Calculated properties

N₂H₄ adsorbed on Ir(111) already carrying 11.6 F adatoms per square nanometre, 1.03 nm² cell
functional: rev-vdW-DF2
net adsorbate charge (Bader partitioning of the electron density): 0.60 e
adsorbate-induced work function change: -1.22 eV
highest harmonic vibrational frequency of the adsorbate: 3339 1/cm

butanal adsorbed on bare α-MoO3(010), coverage 0.77 per nm², intact
functional: r²SCAN+rVV10
Bader net charge on the adsorbed molecule or its fragments: 0.04 e
change in vacuum level on adsorption: -0.84 eV